Mg3PBr3 (Pm)
functional: DFT (PBEsol)
formation energy: -1.17 eV per atom